Calculated properties

We ran r2SCAN+rVV10 on Nb3TeI3Cl4 (space group P3m1) and found that its elastic shear modulus is 16 GPa and its E is 40 GPa.

We ran HSE06 hybrid DFT on Sc2Ga2O5 (space group P6_3/mmc, No. 194) and found that its volume is 12.1 Å³/atom.